AM05 predicts that SrPdPb3 [I4mm] has a ΔHf of -0.4 eV/atom.
TM gives Mg4Bi2N [I4/mmm] a volume of 20 Å³/atom.
r2SCAN gives C4H5N3O5 [P-1] (remark: doubtful) a me* of 4.85 m0.
LDA predicts that SbScSeTe2 [R3m] has a ΔHf of -0.8 eV/atom.
SCAN+rVV10 predicts that RuRhCo2Al4 [I4/mmm] (-1.5% biaxial strain in the (001) plane) has an electronic density of states near the Fermi level (within about 0.2 eV) of 0.238 states/eV per atom.
MACE-MPA-0 (machine-learned potential) gives PdCo2Sn2 [Pmma] a lowest zone-center optical phonon frequency (negative if imaginary) of 53.72 cm-1.
LDA predicts that C4OS5 [Pc] (at 4 GPa) has a me* of 1.29 m0.
r2SCAN gives ordered Cd0.375Hg0.125Zn0.5Se [R3m] a calculated minimum vertical band gap of 0.618 eV.